Computed values

Compound, Symmetry, System, Method, Remark, Result
O2 adsorbed on amorphous HfO2 with 6.7 F per nm², -, "coverage 0.84 per nm², intact", r²SCAN+rVV10, "not checked against measurements; one small patch, and a learned potential made the glass; the surface is metastable, as it has a lower form", E_ads (negative for stable adsorption) -0.30 eV
α-Al2O3, R-3c, "H-vacancy pair (H_i–v_Al), charge -1, spin 1/2, about C1 symmetry, nucleus: O with 3 Al at 1.78 to 1.86 Å and 1 H at 2.04 Å, 3.14 Å from the atom with the most spin", HSE06, -, local p-channel spin population (PAW-sphere projection) 0.014 electrons
reaction CH3C(CH2)C(CH3)CH3* → dmbd* + H* on Ru(10-11), -, "dmbd: 2,3-dimethylbutadiene", RPBE//rev-vdW-DF2, -, activation energy (E_a) relative to the adsorbed reactant state 0.36 eV
Si3N4 on Si(001), -, Si atom (bonded to 3 N at 1.69 to 1.78 Å and 1 Si at 2.31 Å; 2.5 Å from the defect's centre; 1.2 Å into the amorphous Si3N4 from the interface) at an N vacancy (charge -1; 3.3 Å into the amorphous Si3N4 from the interface) in a stack, r²SCAN ΔSCF on HSE06 geometries, atoms' shifts narrowly missed their lab check; one small model of the interface; the frozen core made Si's shifts 12% too large in test molecules, Si 2p core-level shift (CLS) referenced to the same atom in the defect-free cell -1.64 eV
gas-phase reaction Ti(NMe2)4 + HF → TiF(NMe2)3 + HNMe2, -, -, r²SCAN-D4//PBE0-D3(BJ), not checked against measurements; the reactants first form a complex; the barrier from the reactants' complex may be much higher, "ΔH^‡ at 298 K for one step, referenced to isolated reactants -51.8 kJ/mol"
ZnO, -, "N-Li pair (N_O–Li_Zn), charge -1, C3v symmetry, local vibrational mode: the 2nd highest of 4, 2-fold degenerate, in a phonon gap", r2SCAN, "its lab check passed, but had no case like this", ν_harm 339 1/cm; harmonic frequency ω with nitrogen-15 substituted for the defect's nitrogen-14 atom 339 1/cm; ω_harm (⁶Li substituted for ⁷Li at the defect Li) 343 1/cm
the gas-phase dissociation SeO(OH) → Se(OH) + O, -, -, r²SCAN-D4//ωB97X-D3(BJ), not checked against measurements, bond dissociation energy D_0 4.34 eV
"Al(110) slab, initially bare, with N surface coverage of 6.7 atoms per square nanometre", -, surface area of 0.90 nm² per cell, r²SCAN+rVV10, "a rebuilt layer, which a real surface needn't reach; this method missed its lab check on level shifts", "work function 4.47 eV; work-function difference, modified minus unmodified surface 0.29 eV"
one Au atom on free-standing monolayer 1H-MoSe2 with one Se vacancy in the upper face, -, -, HSE06+rVV10 on r²SCAN+rVV10 geometries, the same calculation in r2SCAN+rVV10 missed its lab check, "depth of the deepest binding site below the free-atom energy (positive if bound) 3.47 eV; transition-state energy relative to the isolated atom, for passage through the sheet 1.85 eV; most favorable site energy, adatom on the perfect sheet as reference -2.58 eV; transition-state energy for passing through the sheet, relative to an adatom on the pristine sheet 2.74 eV"
HfN, Fm-3m, "Ni diffusing by the vacancy mechanism, Hf-site substitutional–vacancy pair, vacancy also on the Hf site", PBEsol on r²SCAN geometries, the same calculation in r2SCAN missed its lab check, E_a for diffusion at constant c_v 2.93 eV
elementary step SiF3CH3* + * → SiF2CH3* + F* on CoSi2(111) with Si termination, -, -, optB88-vdW//rev-vdW-DF2, not checked against measurements, ΔE_r (each adsorbed species calculated separately) -0.08 eV
gaseous Al(CH2Ph)Cl2, -, name: (benzyl)dichloroaluminium, ωB97X-D3(BJ), -, Hirshfeld charge on Al 0.53 e; Hirshfeld charge on the benzyl ligand -0.11 e; Hirshfeld charge on each Cl atom -0.21 e
gas-phase dissociative ionization e⁻ + AlH(NHMe) → AlH + NHMe⁺ (rearranged) + 2 e⁻, -, -, CCSD(T)//ωB97X-D3(BJ), not checked against measurements, thermodynamic threshold (T = 0 K) 8.71 eV
α-cristobalite SiO2(101) terminated by 4.9 non-geminal single silanol groups per nm², -, "reaction O-WF5* + Si2H6 → O-WHF4* + SiH2(SiH3)F (ligand swap with a co-reactant; following O-H* + WF6 → O-WF5* + HF; the grafted W is bonded to one O of the surface), A = 1.63 nm² per surface cell", r²SCAN+rVV10, not checked against measurements, "E_a from the adsorbed state 1.03 eV; E_TS relative to separated reactants 0.65 eV; reverse activation energy from the adsorbed products 0.56 eV; energetic span δE, max(E_j − E_i) with state j after state i, desorption included 1.03 eV"
"bare NiSi(010), in the setting Pnma, whose b is the shortest axis", -, "W atom (in Cl3OW; bonded to O and 3 Cl, and to Si of the surface) of reacted WOCl4 (split into Cl3OW (on Ni and Si) and Cl (on Si)), coverage 0.89 per nm²", r²SCAN ΔSCF on r²SCAN+rVV10 geometries, "not checked against measurements; the thin slab distorts; the surface is metastable, as it has a lower form; other products may be lower; less sure for a transition metal in a compound", "work-function-corrected W 4f7/2 binding-energy shift (φ of the adsorbate-free surface added) relative to W coordinated by O and 4 Cl in the free WOCl4 molecule -5.96 eV; initial-state part of the W 4f7/2 shift (relative to W bonded to O and 4 Cl in gaseous WOCl4, after adding the adsorbate-free surface's work function) -2.37 eV; final-state (screening) part of the W 4f7/2 shift (relative to W bonded to O and 4 Cl in gaseous WOCl4, after adding the adsorbate-free surface's work function) -3.59 eV"
O interstitial in 3:2:1 (In:Ga:Zn) amorphous In-Ga-Zn oxide, -, "at a site where it rests at charge 0 as a peroxide ion, with O bonded to In at 2.13 Å, In at 2.27 Å, and O bonded to In at 2.23 Å, In at 2.25 Å, In at 2.34 Å, Fermi level at the conduction band minimum, against ½O2", r2SCAN, "a learned potential made the glass; not checked against measurements, and a related check on crystals missed; a single hole may be bound too weakly; one site in one model", energy of formation for charge state -1 0.24 eV
the gas-phase dissociation Ru(chd)(CO)2⁺ → Ru(chd)(CO)⁺ + CO, -, "chd: 1,3-cyclohexadiene", ωB97M-V//ωB97X-D3(BJ), not checked against measurements; far from the other functionals, dissociation energy (T = 0 K) 1.64 eV
single Ag adatom on a free-standing h-BN monolayer containing a divacancy, -, -, r²SCAN+rVV10, not checked against measurements; leaving the opening costs more, trans-sheet penetration energy barrier measured from the as-landed position 0.11 eV
CHF2⁻ formation through loss of neutral CH2F in DEA to gaseous CH2FCHF2, -, "parent molecule: 1,1,2-trifluoroethane", ωB97M-V//ωB97X-D3(BJ), not checked against measurements, thermodynamic threshold (T = 0 K) 3.25 eV
gas-phase dissociative ionization e⁻ + Si(NMe2)3(OiPr) → Si(NMe2)3⁺ + OiPr + 2 e⁻, -, -, B2GP-PLYP-D3(BJ)//ωB97X-D3(BJ), not checked against measurements, thermodynamic threshold (T = 0 K) 10.09 eV
β-Si3N4, P63/m, "vacancy-C pair (v_N–C_Si), charge 0, spin 1/2, on the N site with 3 Si at a mean 1.73 Å, about Cs symmetry, nucleus: Si with 3 N at 1.75 to 1.77 Å, 3.28 Å from the atom with the most spin", PBEsol on HSE06 geometries, -, spin density integrated over the atom's Voronoi cell 0.016 electrons
yttrium replacing hafnium paired with a vacancy of oxygen at the 180-degree domain wall on (010) in polar orthorhombic (Pca21) HfO2, -, "wall: locally Pbca with tetragonal pattern reversed and polar layers in register, charge: +1, defect positions: (0, 0, 0) and (-0.25, -0.25, 0.25) in nonpolar parent cell, site: O (CN 3), wall area per complex: 53 Å²", LDA on r²SCAN+rVV10 geometries, "not checked against measurements; uncorrected for its images' field, which can attract the wall; the defect changes its form as the wall passes", absolute domain-to-domain energy difference of the defect 0.000 eV
adlayer of CN on the Si termination of TaSi2(10-12), -, in-plane cell area 1.53 nm², RPBE//rev-vdW-DF2, "not checked against measurements; the surface itself rearranges; may be far too high, as forms that rebuild the surface were set aside", "coverage-dependent average formation energy per adsorbate, θ = 11.8 nm⁻², relative to CH4, NH3 and H2 in the gas phase 3.08 eV"
atomic F on GaN(0001) with a 3:1 mix of NH2 and NH3 on the top-layer Ga atoms, -, "coverage 0.95 per nm², reacted: HF (with H from the surface, unbound)", RPBE-D3//r²SCAN+rVV10, not checked against measurements; the slab has an unscreened polarization field; other products may be lower, "reaction energy for chemisorption from the gas, with reaction at the surface (negative = exothermic) -2.08 eV"